Compound; Symmetry; Functional; Result
Cs2AlH5; P4/mmm; PBEsol; "Voigt–Reuss–Hill shear modulus 15.65 GPa; Hill-averaged Young's modulus 37.16 GPa; C11 42.66 GPa; C12 -0.36 GPa; C13 11.34 GPa"
ordered Mg0.5Zn0.5Sr; P4/mmm; MACE-MPA-0 (machine-learned potential); "Voigt–Reuss–Hill shear modulus 16.93 GPa; Hill-averaged Young's modulus 41.34 GPa; C11 41.98 GPa; C12 13.03 GPa; C13 18.08 GPa; C33 40.00 GPa"
ordered Zn0.8Hg0.2Te; R3m; Stillinger-Weber (force field); "Voigt–Reuss–Hill shear modulus 18.71 GPa; Hill-averaged Young's modulus 49.88 GPa; C11 78.79 GPa; C12 37.89 GPa; C13 34.44 GPa; C33 76.11 GPa"
HgZn3SeTe3; Amm2; MACE-MPA-0 (machine-learned potential); "Voigt–Reuss–Hill shear modulus 18.18 GPa; Hill-averaged Young's modulus 47.84 GPa; νH 0.315; polycrystalline P-wave velocity 3.368 km s⁻¹; aggregate shear-wave velocity VS 1.749 km s⁻¹; Debye temperature (elastic) 187.6 K"
ZrRu6P4; P-6m2; PET-OMAD-S (machine-learned potential); "Voigt–Reuss–Hill shear modulus 98.06 GPa; Hill-averaged Young's modulus 260.1 GPa; C11 422.4 GPa; C12 168.7 GPa; C13 181.0 GPa; C33 347.5 GPa"
AgScGeS4; I-4; PET-OMAD-S (machine-learned potential); "Voigt–Reuss–Hill shear modulus 5.45 GPa; Hill-averaged Young's modulus 15.38 GPa; C11 37.16 GPa; C12 19.00 GPa; C13 30.05 GPa; C33 35.78 GPa"
Ta4CN; P-3m1; SevenNet-l3i5 (machine-learned potential); "Voigt–Reuss–Hill shear modulus 90.40 GPa; Hill-averaged Young's modulus 243.3 GPa; C11 368.1 GPa; C12 165.1 GPa; C13 221.5 GPa; C33 454.1 GPa"
Sr2PdAuN; P4/mmm; PET-MAD-S 1.6 (machine-learned potential); "Voigt–Reuss–Hill shear modulus 35.77 GPa; Hill-averaged Young's modulus 90.79 GPa; C11 110.6 GPa; C12 23.94 GPa; C13 35.59 GPa; C33 206.9 GPa"